We ran GGA-PBEsol on a sheet of TaMoSeTe$_3$ (in-plane uniaxial ε = +0.5%, ⊥ shortest lattice translation) and found that its near-Fermi-level density of states (DOS, window half-width ≈ 0.2 eV) is 0.803 states/eV per atom, its E(ε) − E(0) is 0.169 meV/atom and its uniaxial stress (tension positive) is 0.348 N/m.